DFT results

formula & space group & case & method & remark & result \\
\hline
TaRh & P4/mmm & - & r²SCAN+SOC & - & E$_{form}$ -0.50 eV atom⁻¹ \\
OsAl & - & (110) film, about 11 Å thick, with Ir for the outermost Os & PBEsol+SOC & - & electronic density of states near the Fermi level (within about 0.2 eV) 0.618 states/eV per atom \\
cubic ZrCuGa & F-43m & - & r2SCAN & - & electronic density of states near the Fermi level (within about 0.4 eV) 0.196 states/eV per atom \\
tetragonal Ge$_{3}$N$_{4}$ & I4$_{1}$/amd & molybdenum incorporated on the germanium sublattice (Mo$_{\mathrm{Ge}}$) (6-fold site), 1 in 12 & PBEsol & doubtful: the moment doesn't fit the electron count, so bands are partly filled on this k-mesh & net spin magnetisation per cell 1.778 μB; maximum local spin moment 0.985 μB \\
trigonal Mg$_{6}$Ag$_{2}$Ga & P-3m1 & neutral silver on the magnesium site (Ag$_{\mathrm{Mg}}$) (next to 4 Ag, 3 Ga and 7 Mg), 36-atom cell & HSE06 & - & electronic density of states near the Fermi level (within about 0.4 eV) 0.251 states/eV per atom \\
monoclinic Ca$_{3}$Au$_{4}$Ge$_{2}$ & C2/m & neutral germanium-site vacancy (V$_{\mathrm{Ge}}$), 36-atom cell, from the pure elements & r²SCAN+SOC & doubtful: it includes the strain energy of another functional's geometry & formation enthalpy 1.24 eV \\
hexagonal Sc$_{4}$InC$_{2}$S & P-6m2 & - & PET-OMat-S (machine-learned potential) & - & V/N 17.2 Å³ per atom \\
orthorhombic Si$_{2}$Se & Cmcm & 2D slab, 1 layer & HSE06 & - & calculated bandgap 0.77 eV \\